DFT results

According to HSE, a Si dangling bond (backed by three Si) with added Br near the interface of SiO2 on Si0.75Ge0.25(001) strained to Si (Si₀.₇₅Ge₀.₂₅ side of interface 2, d = 0.8 Å) (remark: one site in one model; shallow levels aren't counted; a lower structure may be missing) has a stable charge state for EF from EV to EC in Si₀.₇₅Ge₀.₂₅ of 0.00 e.